{"formula": "O-covered diamond(100) at 7.9 O atoms/nm², starting from the clean (2×1) symmetric-dimer surface", "case": "removal of one surface atom as CO2(g), 1.01 nm² cell", "xc": "r2SCAN+rVV10", "remark": "not checked against measurements; a rebuilt layer, which a real surface needn't reach; an upper bound; its electronic state is in doubt; r2SCAN+rVV10's magnetism here may be an artefact", "E_rem, lowest value among the sites found, any ligands sourced from the surface [eV]": 2.96}
{"formula": "Si(110) bearing one H per top Si atom, following adsorption of 3.2 HF per nm²", "case": "removal of one surface atom as SiF4(g), 1.25 nm² cell", "xc": "rev-vdW-DF2//r2SCAN+rVV10", "remark": "not checked against measurements; a rebuilt layer, which a real surface needn't reach; an upper bound", "E_rem, lowest value among the sites found, any ligands sourced from the surface [eV]": 1.16}
{"formula": "initially bare Si0.5Ge0.5(100), with buckled dimers (p(2×2)), after adsorbing 9.8 F per nm²", "case": "removal of one surface atom as SiF3(g), 1.23 nm² cell", "xc": "RPBE//r2SCAN+rVV10", "remark": "not checked against measurements; a rebuilt layer, which a real surface needn't reach; an upper bound; one random arrangement of the alloy", "E_rem, lowest value among the sites found, any ligands sourced from the surface [eV]": 2.14}
{"formula": "TiN(100) slab, initially bare, with O surface coverage of 11.2 atoms per square nanometre", "case": "removal of one surface atom as Ti(g), 0.71 nm² cell", "xc": "RPBE//r2SCAN+rVV10", "remark": "not checked against measurements; a rebuilt layer, which a real surface needn't reach; an upper bound; the slab may be too thin", "E_rem, lowest value among the sites found, any ligands sourced from the surface [eV]": 11.97}